1. monoclinic ZrO$_{2}$, Sn substituting for Zr, charge -1, spin 1/2, about C1 symmetry, nucleus: O with 3 Zr at 2.13 to 2.23 Å and 1 Sn at 2.34 Å, 2.34 Å from the atom with the most spin: hybrid DFT (HSE06) (remark: this charge is never the stable one) oxygen-17 hyperfine interaction tensor eigenvalue closest to zero -43.0 MHz, ¹⁷O A-tensor eigenvalue of intermediate magnitude -43.2 MHz, ¹⁷O HFC principal value A$_{ii}$ (greatest in magnitude) -64.6 MHz, core-polarization contribution to the ¹⁷O isotropic hyperfine coupling constant 5.06 MHz
2. α-quartz SiO$_{2}$ [P3$_{2}$21, no. 154], Tc substituting for Si, charge 0, spin 1/2, about C2 symmetry, nucleus: O with 2 Si at 1.61 Å, 3.95 Å from the atom with the most spin, mean of 2 alike: hybrid DFT (HSE06) (remark: the ground state is unsure) oxygen-17 hyperfine interaction tensor eigenvalue closest to zero -0.05 MHz, ¹⁷O A-tensor eigenvalue of intermediate magnitude -0.12 MHz, ¹⁷O HFC principal value A$_{ii}$ (greatest in magnitude) -1.12 MHz, core-polarization contribution to the ¹⁷O isotropic hyperfine coupling constant 0.17 MHz
3. monoclinic Ga$_{2}$O$_{3}$, defect pair of C substituting for O and the O vacancy, charge -1, spin 1/2, on the O site with 3 Ga at a mean 1.91 Å and the O site with 4 Ga at a mean 2.01 Å, about Cs symmetry, nucleus: O with 3 Ga at 1.83 to 1.95 Å, 4.31 Å from the atom with the most spin: hybrid DFT (HSE06) (remark: this charge is never the stable one) oxygen-17 hyperfine interaction tensor eigenvalue closest to zero -5.65 MHz, ¹⁷O A-tensor eigenvalue of intermediate magnitude -5.68 MHz, ¹⁷O HFC principal value A$_{ii}$ (greatest in magnitude) -7.87 MHz, core-polarization contribution to the ¹⁷O isotropic hyperfine coupling constant 0.44 MHz
4. HfO$_{2}$ [Pca2$_{1}$, no. 29], defect pair of Al substituting for Hf and Y substituting for Hf, charge -1, spin 1/2, about C1 symmetry, nucleus: O with 1 Al at 1.90 Å, 1 Hf at 2.29 Å and 1 Y at 2.56 Å, with the most spin: hybrid DFT (HSE06) (remark: this charge is never the stable one; the electron may be partly the host's own) oxygen-17 hyperfine interaction tensor eigenvalue closest to zero 57.1 MHz, ¹⁷O A-tensor eigenvalue of intermediate magnitude 57.2 MHz, ¹⁷O HFC principal value A$_{ii}$ (greatest in magnitude) -269 MHz, core-polarization contribution to the ¹⁷O isotropic hyperfine coupling constant 93.3 MHz
5. hafnon (HfSiO$_{4}$), defect pair of F substituting for O and Y substituting for Hf, charge +1, spin 1/2, about Cs symmetry, nucleus: O with 1 Si at 1.60 Å and 2 Hf at 2.14 to 2.30 Å, 2.66 Å from the atom with the most spin, mean of 2 alike: hybrid DFT (HSE06) oxygen-17 hyperfine interaction tensor eigenvalue closest to zero 6.96 MHz, ¹⁷O A-tensor eigenvalue of intermediate magnitude 7.19 MHz, ¹⁷O HFC principal value A$_{ii}$ (greatest in magnitude) -24.4 MHz, core-polarization contribution to the ¹⁷O isotropic hyperfine coupling constant 8.66 MHz
6. bixbyite In$_{2}$O$_{3}$, Pd substituting for In, charge 0, spin 1/2, on the In site with 6 O at a mean 2.18 Å, about Ci symmetry, nucleus: O with 1 Pd at 2.06 Å and 3 In at 2.17 to 2.24 Å, 2.06 Å from the atom with the most spin, mean of 2 alike: hybrid DFT (HSE06) oxygen-17 hyperfine interaction tensor eigenvalue closest to zero -10.5 MHz, ¹⁷O A-tensor eigenvalue of intermediate magnitude -10.7 MHz, ¹⁷O HFC principal value A$_{ii}$ (greatest in magnitude) -20.7 MHz, core-polarization contribution to the ¹⁷O isotropic hyperfine coupling constant 2.02 MHz
7. HfZrO4 [Pc], Si on Hf's site next to interstitial O, polar orthorhombic phase, Hf and Zr in alternate (001) planes, charge -1, spin 1/2, about C1 symmetry, nucleus: O with 2 Zr at 2.03 to 2.18 Å and 1 Hf at 2.12 Å, 4.57 Å from the atom with the most spin: hybrid DFT (HSE06) (remark: this charge is never the stable one) oxygen-17 hyperfine interaction tensor eigenvalue closest to zero -1.22 MHz, ¹⁷O A-tensor eigenvalue of intermediate magnitude -1.26 MHz, ¹⁷O HFC principal value A$_{ii}$ (greatest in magnitude) -10.8 MHz, core-polarization contribution to the ¹⁷O isotropic hyperfine coupling constant 2.50 MHz
8. alpha-Al$_{2}$O$_{3}$ [R$\bar{3}$c, no. 167], Ir substituting for Al, charge -1, spin 1/2, about C1 symmetry, nucleus: O with 4 Al at 1.85 to 2.01 Å, 4.75 Å from the atom with the most spin: hybrid DFT (HSE06) oxygen-17 hyperfine interaction tensor eigenvalue closest to zero -4.58 MHz, ¹⁷O A-tensor eigenvalue of intermediate magnitude -4.59 MHz, ¹⁷O HFC principal value A$_{ii}$ (greatest in magnitude) -7.62 MHz, core-polarization contribution to the ¹⁷O isotropic hyperfine coupling constant 0.65 MHz
9. MgO [Fm$\bar{3}$m, no. 225], defect pair of Na substituting for Mg and Ti substituting for Mg, charge 0, spin 1/2, about Cs symmetry, nucleus: O with 1 Ti at 2.10 Å and 5 Mg at 2.12 to 2.13 Å, 2.1 Å from the atom with the most spin, mean of 2 alike: hybrid DFT (HSE06) oxygen-17 hyperfine interaction tensor eigenvalue closest to zero 4.58 MHz, ¹⁷O A-tensor eigenvalue of intermediate magnitude 5.04 MHz, ¹⁷O HFC principal value A$_{ii}$ (greatest in magnitude) -6.85 MHz, core-polarization contribution to the ¹⁷O isotropic hyperfine coupling constant 1.83 MHz
10. cubic Y2O3 [Ia-3], Al on Y's site next to interstitial O, charge +1, spin 1/2, on the Y site with 6 O at a mean 2.28 Å, about C1 symmetry, nucleus: O with 1 O at 1.44 Å and 3 Y at 2.24 to 2.37 Å, 3.42 Å from the atom with the most spin: hybrid DFT (HSE06) (remark: this charge is never the stable one) oxygen-17 hyperfine interaction tensor eigenvalue closest to zero 3.34 MHz, ¹⁷O A-tensor eigenvalue of intermediate magnitude 5.97 MHz, ¹⁷O HFC principal value A$_{ii}$ (greatest in magnitude) -16.7 MHz, core-polarization contribution to the ¹⁷O isotropic hyperfine coupling constant 4.47 MHz
11. zincite (ZnO), defect pair of Ag substituting for Zn and Li substituting for Zn, charge -1, spin 1/2, about Cs symmetry, nucleus: O with 1 Li at 1.92 Å and 3 Zn at 1.93 Å, 4.6 Å from the atom with the most spin: hybrid DFT (HSE06) oxygen-17 hyperfine interaction tensor eigenvalue closest to zero -0.10 MHz, ¹⁷O A-tensor eigenvalue of intermediate magnitude -0.15 MHz, ¹⁷O HFC principal value A$_{ii}$ (greatest in magnitude) -4.42 MHz, core-polarization contribution to the ¹⁷O isotropic hyperfine coupling constant 1.14 MHz
12. alpha-quartz GeO$_{2}$, defect pair of N substituting for O and an interstitial H atom, charge +1, spin 1/2, about C1 symmetry, nucleus: O with 2 Ge at 1.74 to 1.75 Å, 3.28 Å from the atom with the most spin: hybrid DFT (HSE06) oxygen-17 hyperfine interaction tensor eigenvalue closest to zero -0.89 MHz, ¹⁷O A-tensor eigenvalue of intermediate magnitude -0.91 MHz, ¹⁷O HFC principal value A$_{ii}$ (greatest in magnitude) -4.28 MHz, core-polarization contribution to the ¹⁷O isotropic hyperfine coupling constant 0.70 MHz